Computed values

## KNaSb₂O₆ [R3]
GGA-PBE results
remark: doubtful
hole mass (harmonic mean over directions): 4.986 m_e

## RuNiGe₂ [P2₁], (010) biaxial strain, ε = -3%
SevenNet-0 (machine-learned potential) results
volume: 13.9 Å³ per atom

## Li3Bi [P63/mmc], -2.4% uniaxial strain along [0001], other dimensions held
GLLB-SC results
theoretical smallest direct gap: 1.744 eV

## RhCuAl₂ [P4/mmm], (001) biaxial strain, ε = +1%
GGA-PBEsol results
volume: 13.2 Å³ per atom